First-principles data

According to r2SCAN on HSE06 geometries, the (Mg_Zr–V_O) defect complex in m-zirconia (charge +1, spin 1/2, on the O site with 3 Zr at a mean 2.09 Å, about C1 symmetry, nucleus: Zr with 7 O at 2.05 to 2.31 Å, 2.31 Å from the atom with the most spin) (remark: this charge is never the stable one) has a quadrupole coupling eQVzz/h of ⁹¹Zr of -31.2 MHz and a net spin on the atom (in its Voronoi cell) of -0.011 electrons.